At the r²SCAN level, the (010) surface plane of Zr₃S (Cmcm) (slab thickness = 10.0 Å) shows a surface energy of 1.85 J/m². According to r2SCAN+rVV10, the (010) surface plane of ZnSnO₂ (Pm) (slab thickness = 15.3 Å) has a surface energy of 0.89 J/m². At the EAM (force field) level, the (100) surface of WPt2Ni (I4/mmm) (3.8 Å film) shows a surface energy of 2.38 J/m². At the r2SCAN+D3(BJ)-ATM level, the (100) surface plane of CuScOS (P4/nmm) (slab thickness = 14.4 Å) (remark: doubtful: the cells may differ in a second way, such as a distortion that only some of them made, so their differences needn't come from the stated change) shows a surface energy of 1.02 J/m².